DFT results

tetragonal ordered Sc$_{0.5}$In$_{0.5}$N in No. 115, (001) in-plane biaxial strain of +0.5%
functional: PBEsol on HSE06 bands+SOC
300 K electron mobility averaged over x, y and z: 613.6 cm2/V·s
mean mobility of electrons parallel to the strained plane at T = 300 K: 670.1 cm2/V·s
300 K electron mobility, perpendicular to the plane of strain: 500.5 cm2/V·s
isotropically averaged hole mobility (T = 300 K): 42.44 cm2/V·s
⟨μ$_h$⟩ in the strained plane (300 K): 39.53 cm2/V·s
hole mobility μ$_⊥$ at 300 K (perpendicular to the strain plane): 48.26 cm2/V·s